First-principles data

wurtzite InAs (P63mc), (11-20) surface, 12.9 Å film
functional: DFT (r2SCAN)
remark: doubtful: it includes the strain energy of another functional's geometry
specific surface energy: 0.5 J/m2
measured: InAs (F-43m): surface energy 0.43 J/m² (single crystal, (110) face, indentation)

Pt2Mo-type Ni2V, (110) facet, 10.2 Å thick layer
functional: DFT (PBE)
remark: doubtful: it includes the strain energy of another functional's geometry
specific surface energy: 2.2 J/m2

3C-gallium phosphide, (110) facet, 13.5 Å thick layer
functional: MS2
remark: doubtful: it includes the strain energy of another functional's geometry
specific surface energy: 0.9 J/m2
measured: surface energy 1.9 J/m² (zinc-blende, (110) face)

fcc silver, (110) facet, 7.2 Å thick layer
functional: rev-vdW-DF2
remark: doubtful: it includes the strain energy of another functional's geometry
specific surface energy: 1.2 J/m2
measured: Ag (Fm-3m): mean surface energy 1.13 J/m²

cubic yttrium phosphide (YP) (Fm-3m, cubic), (001) facet, 8.4 Å thick layer
functional: rev-vdW-DF2
remark: doubtful: it includes the strain energy of another functional's geometry
specific surface energy: 1.0 J/m2

tetragonal NiFe2Ru (P4/mmm, tetragonal), (110) facet, 8.4 Å thick layer
functional: AM05
remark: doubtful: it includes the strain energy of another functional's geometry
specific surface energy: 2.6 J/m2

orthorhombic In4Au (Ccce, orthorhombic), (110) facet, 5.7 Å thick layer
functional: DFT (PBE)
specific surface energy: 0.4 J/m2

orthorhombic NiPdGe2 (Pmn2_1, orthorhombic), (100) facet, 3.6 Å thick layer
functional: DFT (r2SCAN)
remark: doubtful: it includes the strain energy of another functional's geometry
specific surface energy: 1.2 J/m2

rhombohedral MoW3 (R-3m, rhombohedral), (0001) facet, 5.5 Å thick layer
functional: DFT (PBE)
specific surface energy: 3.4 J/m2

orthorhombic hafnium titanate (HfTiO4) (P2_12_12, orthorhombic), (010) facet, 5.1 Å thick layer
functional: DFT (PBE)
remark: doubtful: it includes the strain energy of another functional's geometry
specific surface energy: 1.0 J/m2

orthorhombic silver aluminate (AgAlO2) (Pna2_1, orthorhombic), (010) facet, 6.9 Å thick layer
functional: LAK
remark: doubtful: it includes the strain energy of another functional's geometry
specific surface energy: 1.6 J/m2

tetragonal RuHfSr2O6 (I4/m, tetragonal), (100) facet, 5.6 Å thick layer
functional: DFT (PBEsol)
specific surface energy: 1.3 J/m2